At the PBE+D3(BJ) level, a sheet of InGaSe2 (+4% biaxial strain in its plane) shows a computed smallest direct gap of 1.057 eV.

According to LAK, AlGaPAs [Pmc21] has a hole mass (harmonic mean over directions) of 0.330 m_e.

At the PBE+U level, NaCrAsO4 [P-1] shows a net moment of 0.57 μB per atom.

At the PET-MAD-S 1.6 (machine-learned potential) level, Ga3AlN3P [P3m1] shows an energy of formation of -0.54 eV per atom.

According to LDA, Al2AsSb [P-4m2] has a lowest optical phonon at the zone centre (negative if imaginary) of 75.90 cm⁻¹.

At the PBEsol level, YPdSn [F-43m] shows a bulk modulus of 93 GPa.

According to PBEsol, half-Heusler LiMgBi has a Poisson's ratio (Hill average) of 0.229, a longitudinal speed of sound in a polycrystal of 3.529 km/s, a transverse speed of sound in a polycrystal of 2.093 km/s and an elastic Debye temperature of 233.9 K.

According to LDA, CoNiSi$_{4}$ [R$\bar{3}$m, rhombohedral] (remark: doubtful: it includes the strain energy of another functional's geometry) has an energy of formation of -0.54 eV per atom.